Calculated properties

When Co21Ge2B6 (Fm-3m) is measured, the saturation moment per atom is 0.406 μB (Cr23C6 type).
Task: estimate the DFT (PBEsol) result for Co21Ge2B6 in Fm-3m.
Answer: net spin moment 0.65 μB/atom

Q: What does r2SCAN+rVV10 give for the (210) surface of Mg4Te3Se in Pmn21?
A: The surface energy σ is 0.46 J/m2.